| Compound | Symmetry | Functional | Volume-normalized absorption cross section of a small nanosphere in water (400–700 nm) [μm²/μm³] | Volume-normalized absorption cross section of a small nanosphere in water (700–1350 nm) [μm²/μm³] |
|---|---|---|---|---|
| rhombohedral SrCa$_{2}$PdPt$_{6}$B$_{2}$ | No. 166 | r2SCAN | 20 | 3.8 |
| ScHf2Pt2 | P4/mbm | r2SCAN | 19 | 4.7 |
| cubic VCr | No. 221 | r2SCAN | 6.2 | 6.7 |
| cubic ScPtZn$_{2}$ | No. 225 | r2SCAN | 20 | 8.6 |
| orthorhombic Tm$_{3}$Ru | No. 62 | r2SCAN | 14 | 5.7 |
| trigonal EuMn$_{2}$O$_{3}$ | No. 164 | r2SCAN+U | 6.5 | 8.1 |
| Pd8AsP2 | C2/m | r2SCAN | 18 | 5.4 |
| Pd2AcLiGe2 | P-3m1, No. 164 | r2SCAN | 26 | 7.8 |
| tetragonal LaNiAs$_{2}$ | No. 129 | r2SCAN | 21 | 6.1 |
| tetragonal Li$_{5}$Hg$_{4}$Pb | No. 123 | r2SCAN | 12 | 1.8 |
| triclinic CuPdSe$_{2}$ | No. 2 | r2SCAN | 19 | 6.5 |
| orthorhombic ScZr$_{2}$N$_{3}$ | No. 71 | r2SCAN | 53 | 1.6 |